crystal & symmetry & system & method & remark & result & experimental value \\
\hline
W₃Mn & No. 223 & - & MACE-MPA-0 (machine-learned potential) & - & lowest optical phonon at the zone centre (negative if imaginary) 32.40 cm⁻¹ & - \\
ordered WS₁.₅Se₀.₅ & No. 25 & +1% uniaxial deformation along [001] & PBE+D3(BJ) & - & lowest optical phonon at the zone centre (negative if imaginary) 27.75 cm⁻¹ & - \\
Lu₃GaN₄ & No. 221 & - & MACE-MPA-0 (machine-learned potential) & - & lowest optical phonon at the zone centre (negative if imaginary) -147.4 cm⁻¹ & - \\
Ni₃Pd & No. 25 & - & EAM (force field) & - & lowest optical phonon at the zone centre (negative if imaginary) 102.7 cm⁻¹ & - \\
Ba₂ZrSnO₆ & No. 123 & - & rigid-ion Morse (force field) & - & lowest optical phonon at the zone centre (negative if imaginary) 96.56 cm⁻¹ & - \\
wurtzite CdTe & P63mc & - & PBE & - & lowest optical phonon at the zone centre (negative if imaginary) 27.31 cm⁻¹ & - \\
LiH2OCl & Cmcm & +1.5% biaxial strain in the (100) plane & WC & - & lowest optical phonon at the zone centre (negative if imaginary) 81.63 cm⁻¹ & - \\
NiAs-type NiBi & - & uniaxial [0001] strain of +2%, laterally clamped & PBEsol & - & lowest optical phonon at the zone centre (negative if imaginary) 93.07 cm⁻¹ & - \\
Mg₂Cd₂Se₃Te & No. 156 & +3.6% equibiaxial strain in (0001) & PBE & - & lowest optical phonon at the zone centre (negative if imaginary) 31.02 cm⁻¹ & - \\
zinc-blende GaN & No. 216 & +1.5% equibiaxial strain in (001) & r²SCAN+D4 & - & lowest optical phonon at the zone centre (negative if imaginary) 536.3 cm⁻¹; mean electronic relative permittivity 5.527; long-wavelength refractive index (mean over directions) 2.351 & unstrained GaN (zinc blende, F-43m): electronic permittivity = 5.35 (single crystal, 300 K); unstrained GaN (zincblende, F-43m): refractive index = 2.5 (at 413 nm) \\
chalcopyrite LiInTe₂ & - & ε_biax = +4.5% in the (001) plane, all other strains zero & PBE & - & lowest optical phonon at the zone centre (negative if imaginary) 48.31 cm⁻¹ & - \\
ordered Hf₀.₅Zr₀.₅Se₂ & No. 119 & +3% uniaxial deformation along [001] & PBE & - & lowest optical phonon at the zone centre (negative if imaginary) -29.90 cm⁻¹ & - \\
Ge3Si5 & Pmm2 & +4.5% biaxial strain in the (001) plane, other dimensions held & Tersoff (force field) & - & lowest optical phonon at the zone centre (negative if imaginary) 122.2 cm⁻¹ & - \\
fluorite-type CoSi₂ & No. 225 & at 6 GPa & PBE & - & lowest optical phonon at the zone centre (negative if imaginary) 349.5 cm⁻¹ & - \\
Pb2SSe & P-4m2 & - & LDA & - & lowest optical phonon at the zone centre (negative if imaginary) -39.43 cm⁻¹ & - \\
B₄N₃P & No. 187 & - & GFN1-xTB (tight binding) & doubtful: it relaxed to a cell whose proportions differ from the given one's by over 8% & lowest optical phonon at the zone centre (negative if imaginary) -728.1 cm⁻¹ & - \\
w-InN & - & - & r²SCAN+D3(BJ) & - & lowest optical phonon at the zone centre (negative if imaginary) 86.38 cm⁻¹ & - \\
double perovskite Ba₂ZnMoO₆ & - & - & PBEsol & - & lowest optical phonon at the zone centre (negative if imaginary) 107.5 cm⁻¹; mean electronic relative permittivity 5.427; long-wavelength refractive index (mean over directions) 2.329; birefringence (extraordinary less ordinary index) 0.000 & - \\
2H-Si₀.₅Ge₀.₅ & - & +1.2% equibiaxial strain in (0001) & GFN1-xTB (tight binding) & - & lowest optical phonon at the zone centre (negative if imaginary) 63.64 cm⁻¹ & - \\
B2 ScRu & Pm-3m & +3% biaxial strain in the (111) plane & PBEsol & - & lowest optical phonon at the zone centre (negative if imaginary) 200.3 cm⁻¹ & - \\
GeSi7 & P-43m & -2.25% biaxial strain in the (001) plane, other dimensions held & Tersoff (force field) & - & lowest optical phonon at the zone centre (negative if imaginary) 199.3 cm⁻¹ & - \\
Pb₂AlTaO₆ & No. 123 & - & LDA & - & lowest optical phonon at the zone centre (negative if imaginary) 14.72 cm⁻¹ & - \\
Pb₂GeSTe₂ & No. 156 & - & PET-MAD-S 1.6 (machine-learned potential) & - & lowest optical phonon at the zone centre (negative if imaginary) 38.57 cm⁻¹ & - \\
Sr₃HfTiO₇ & No. 107 & - & SevenNet-l3i5 (machine-learned potential) & - & lowest optical phonon at the zone centre (negative if imaginary) -182.8 cm⁻¹ & - \\